Computed values

H interstitial in an amorphous In-Si mixed oxide (In:Si = 14:1 by moles of metal), 152-atom sample no. 2; HSE06 (remark: a learned potential made the glass; the activation energy is too high, to judge by measurements on In-Ga-Zn oxides); long-range migration barrier from the deepest site (charge +1): 1.27 eV
H interstitial defect in amorphous SnO2, 156-atom sample no. 6; DD-PBE0 (remark: a learned potential made the glass; the activation energy is too high, to judge by measurements on In-Ga-Zn oxides); long-range migration barrier from the deepest site (charge +1): 1.43 eV
H interstitial in an amorphous Sn-Zn mixed oxide (Sn:Zn = 1:2 by moles of metal), 154-atom sample no. 2; HSE06 (relaxed in HSE06) (remark: a learned potential made the glass; the activation energy is too high, to judge by measurements on In-Ga-Zn oxides); long-range migration barrier from the deepest site (charge +1): 1.34 eV
H interstitial in an amorphous In-W mixed oxide (In:W = 14:1 by moles of metal), mean over samples; HSE06 (relaxed in HSE06) (remark: a learned potential made the glass; the activation energy is too high, to judge by measurements on In-Ga-Zn oxides); long-range migration barrier from the deepest site (charge +1): 1.31 eV
H interstitial in an amorphous In-W mixed oxide (In:W = 5:1 by moles of metal), mean over samples; HISS (remark: a learned potential made the glass; the activation energy is too high, to judge by measurements on In-Ga-Zn oxides); long-range migration barrier from the deepest site (charge +1): 1.50 eV
an O vacancy in amorphous In-Zn oxide (In:Zn = 1:3), 153-atom sample no. 5; HISS (remark: a learned potential made the glass; not checked against measurements); long-range migration barrier from the deepest site (charge +2): 1.58 eV
interstitial H in amorphous Sn-Zn oxide (Sn:Zn = 1:1), 155-atom sample no. 2; r²SCAN (remark: a learned potential made the glass; the activation energy is too high, to judge by measurements on In-Ga-Zn oxides); long-range migration barrier from the deepest site (charge +1): 1.14 eV
oxygen vacancy (V_O) in amorphous gallium zinc oxide with Ga:Zn = 5:1, 174-atom sample no. 4; r²SCAN (remark: a learned potential made the glass; not checked against measurements; corrected for the glass's own relaxation); long-range migration barrier from the deepest site (charge +2): 1.59 eV
interstitial H in amorphous In-Si-Zn oxide (In:Si:Zn = 3:1:2), 145-atom sample no. 5; r²SCAN (remark: a learned potential made the glass; the activation energy is too high, to judge by measurements on In-Ga-Zn oxides); long-range migration barrier from the deepest site (charge +1): 1.29 eV
H interstitial in an amorphous Ga-Zn mixed oxide (Ga:Zn = 2:1 by moles of metal), 168-atom sample no. 7; DD-PBE0 (remark: a learned potential made the glass; the activation energy is too high, to judge by measurements); long-range migration barrier from the deepest site (charge +1): 1.12 eV